Simulation summary

Within r2SCAN shifted to the HSE06 gap, NaCr2AmO8 [I-4m2] is found to have a real part of the refractive index at 589 nm with the electric field perpendicular to c of 2.28 and a n_c(589 nm) of 2.41.